r2SCAN+rVV10 gives Pca2₁ ZrO2 with 6.25% Y on cation sites, compensated by vacancies on 1.56% of O sites (-2% biaxial strain relative to the polar phase's (111) plane, lowest-energy orientation for this phase, one Zr30Y2O63 SQS cell) a mean Bader charge of Y of 2.23 e, a mean Bader charge of Zr of 2.68 e and a mean Bader charge of O of -1.35 e.
r2SCAN+rVV10 predicts that P42/nmc tetragonal Hf0.5Zr0.5O2, Y on 6.25% of cation sites, compensating O vacancies on 1.56% of O sites (-2% biaxial strain relative to the polar phase's (001) plane, lowest-energy orientation for this phase, one Hf15Zr15Y2O63 SQS cell) has a mean Bader charge of Y of 2.26 e, a mean Bader charge of Hf of 2.73 e, a mean Bader charge of Zr of 2.70 e and a mean Bader charge of O of -1.36 e.